1. silicon dangling bond backed by two Si and one Ge near the interface of SiO₂ on Si₀.₅Ge₀.₅(001) biaxially strained to Si, 0.8 angstroms inside the Si₀.₅Ge₀.₅ from interface 2: TASK (remark: one site in one model; shallow levels aren't counted) equilibrium charge state with E_F = E_VBM of Si₀.₅Ge₀.₅ 0.00 e, favored charge state under n-type-limit conditions, E_F = E_C of Si₀.₅Ge₀.₅ -1 e
2. Si vacancy (V_Si) near the interface of a coherent Si₀.₅Ge₀.₅ film on Si(001), d = 0.7 Å into Si from interface 1, site coordinated by 1 Ge and 3 Si atoms: r²SCAN (remark: one site in one model; shallow levels aren't counted; the defect moves or rebonds away from this site) equilibrium charge state with E_F = E_VBM of Si₀.₅Ge₀.₅ -1 e, favored charge state under n-type-limit conditions, E_F = E_C of Si₀.₅Ge₀.₅ -2 e